First-principles data

Cr₂In (space group I4/mmm) was studied in PBEsol+DMFT, where its largest persistent d-electron local moment in the paramagnet equals 0.396 μ_B, its instantaneous d-shell moment (maximum over sites) equals 2.050 μ_B and its ratio of the quasiparticle effective mass to the band mass equals 1.459.